DFT results

HSE06 ΔSCF on r2SCAN+rVV10 geometries gives a surface Hf atom (bonded to 6 O, and to F of the adsorbate; 1.6 Å below the adsorbate-free surface's top heavy atom) beside reacted NF3 (split into F2N (on N) and F (on Hf)) on aminated m-HfO2(001) surface with bridging NH2 and bridging OH coverages of 3.8 and 3.8 nm⁻², respectively (coverage 0.95 per nm²) (remark: its lab check passed, but had no case like this; the surface is metastable, as it has a lower form; its calibration, in a metal, may not carry over; other products may be lower; less sure for a transition metal in a compound) a Hf 4f7/2 binding energy (referenced to the vacuum level of the adsorbate-free surface, calibrated to one measured line) of 21.00 eV.